r2SCAN meta-GGA run on Co21Cu6Al25Ge2 (Pmmm) finished: energy of formation = -0.43 eV/atom
r²SCAN+rVV10 run on rubidium protactinium oxide RbPaO₃ (No. 221) finished: net moment = 0.00 μB/atom
r2SCAN meta-GGA run on magnesium zirconium silicide Mg₃Zr₄Si₂ (No. 38), (001) surface plane finished: surface energy = 0.77 J/m2
r²SCAN+U+rVV10 run on Cr₄O₅F₂ (No. 2) finished: bulk modulus = 142 GPa
r2SCAN meta-GGA run on scandium monoarsenide (ScAs) (No. 194), (101̄0) surface plane (remark: on (10−10), N next to Sc, H to As) finished: energy of NH3's fragments side by side in r2SCAN = -0.18 eV
r2SCAN meta-GGA run on divanadium pentoxide (V₂O₅) (No. 135), face: (1 0 1) (remark: with most of the surface rearranged) finished: share of the equilibrium shape on {101} = 0.0 %
r2SCAN meta-GGA run on calcium hafnium germanide CaHf₄Ge₄ (No. 14) finished: calculated band gap = 0.00 eV
r2SCAN meta-GGA run on calcium iridium germanide CaIrGe (No. 129) finished: bulk modulus = 81 GPa
r2SCAN meta-GGA run on barium calcium hydride BaCaH₄ (No. 2) finished: shear modulus = 17 GPa, Young's modulus = 43 GPa
r2SCAN meta-GGA run on CrZr31O15N33 (P1) finished: calculated band gap = 0.80 eV
r2SCAN meta-GGA run on barium metagermanate (BaGeO₃) (No. 62) finished: volume = 16.5 Å³/atom
r2SCAN meta-GGA run on dibarium titanate (Ba₂TiO₄) (No. 14), (010) surface plane finished: ionization energy = 4.55 eV
r²SCAN+U, scaled to measurement run on strontium tungsten oxide (SrWO₄) (No. 125) finished: energy of Mn²⁺'s emission from r2SCAN+U = 2.17 eV
HSE06+D3 run on arsenious sulfide (As₂S₃) (No. 14) finished: net moment = 0.00 μB/atom
r2SCAN meta-GGA run on vanadium molybdenum silicide VMo₂Si₆ (No. 71), (112) surface plane finished: surface energy = 2.52 J/m2
r²SCAN+rVV10 run on Y2MgTe4 (R-3m) finished: energy of formation = -1.43 eV/atom
r2SCAN meta-GGA run on Zr4MoC5 (R-3m) finished: bulk modulus = 252 GPa
r2SCAN meta-GGA run on MgRhIr₂AlGe (No. 62), (001) surface plane (remark: on (001), with the saddle 0.12 eV below the gas) finished: barrier to splitting gaseous H2O in r2SCAN = 0.00 eV
r2SCAN meta-GGA run on barium scandium tin telluride BaSc₈Sn₂Te₈ (No. 10) finished: surface energy of the lowest termination of the easiest face = 0.42 J/m², work function of the lowest termination of the easiest face = 1.24 eV
r²SCAN+U+rVV10 run on Ni(BF4)F (P-1) finished: calculated least direct gap = 4.49 eV
r2SCAN meta-GGA run on titanium cobalt ruthenium silicide Ti₂CoRu₂Si (No. 164) finished: bulk modulus = 225 GPa
HSE06 hybrid DFT run on lead monosulfide (PbS) (No. 63) finished: calculated least direct gap = 1.68 eV; vs lab value: PbS (rocksalt, Fm-3m): smallest direct gap = 0.41 eV (300 K)
r2SCAN meta-GGA run on carborundum (SiC) (No. 4), neutral Si-site vacancy, Si-rich finished: defect formation energy = 6.27 eV
r²SCAN+U run on rubidium potassium molybdenum oxide RbK₆Mo₃O₁₃ (No. 2) finished: volume = 19.2 Å³/atom